Compound, System, Functional, Remark, Thermochemical threshold energy at 0 K [eV]
gas-phase dissociative ionization e⁻ + BMe(NMe2) → BMe + NMe2⁺ (rearranged) + 2 e⁻, -, ωB97M-V//ωB97X-D3(BJ), not checked against measurements, 9.77
gas-phase ion-pair formation e⁻ + SiCl(NMe2) → SiCl⁻ + NMe2⁺ (rearranged) + e⁻, -, B2GP-PLYP-D3(BJ)//ωB97X-D3(BJ), not checked against measurements, 8.62
the gas-phase dissociative ionization e⁻ + Co(iPr-amd)2 → Co(iPr-amd)⁺ + iPr-amd + 2 e⁻, "iPr-amd: N,N'-diisopropylacetamidinato", r²SCAN-D4//ωB97X-D3(BJ), not checked against measurements, 9.84
the gas-phase dissociative ionization e⁻ + TeH(NEt2) → TeH⁺ + NEt2 + 2 e⁻, -, ωB97M-V//ωB97X-D3(BJ), not checked against measurements, 10.65